DFT results

MoSi2-type OsAl₂; HSE06+D3; computed E_g 1.00 eV
Heusler Ru2MnGa in Fm-3m; time-dependent r²SCAN; main EELS peak energy (TDDFT) 25.8 eV